Crystal, System, Theory, Remark, Result
(111) slab in vacuum with 5 cation layers cleaved from bulk cubic ZrO2 (space group P-43m), "at +3% biaxial strain, bare, held to its symmetry", r2SCAN+rVV10, not checked against measurements; keeps its phase only while its symmetry is held, "γ_surf (mean of both faces, relative to the equally strained crystal) 1.60 J m-2; total energy referenced to the zero-strain bulk monoclinic phase (space group P21/c) 615.8 meV per cation; ΔE above the lowest-energy configuration found for the same film 56 meV per cation; vacuum level difference between the polar faces (positive minus negative) 0.09 eV"
a free-standing (101) film of 10 cation layers cut from tetragonal (P42/nmc) HfO2, "indexed on a 3.6 × 3.6 × 5.2 Å cell, bare", PBEsol on r2SCAN+rVV10 geometries, not checked against measurements, γ_surf (mean of both faces) 1.24 J m-2; relative energy ΔE referenced to monoclinic P21/c bulk 307.9 meV per cation; energy of the parent bulk crystal relative to the bulk monoclinic (P21/c) phase 134.8 meV per cation; magnitude of the vacuum-level step across the film 0.00 eV
free-standing (011) slab of polar orthorhombic (Pca21) Hf0.5Zr0.5O2 with 8 cation layers, "P ∥ c, alt. Hf/Zr planes, F⁻ ads. on (+) face, O swapped for F on (−) face, 1 each per 37 Å²", r2SCAN+rVV10, not checked against measurements, "γ_surf (mean of both faces, relative to the crystal and free HF and H2O at 0 K) 1.18 J m-2; relative energy ΔE with the bulk m-phase (P21/c) and isolated HF and H2O at 0 K as reference states 384.7 meV per cation; energy of the parent bulk crystal relative to the bulk monoclinic (P21/c) phase 38.7 meV per cation; vacuum level difference between the polar faces (positive minus negative) 2.03 eV"